DFT results

r2SCAN+U predicts that Cu3Ti2Ta2O12 in Pn-3 has a theoretical energy band gap of 1.93 eV.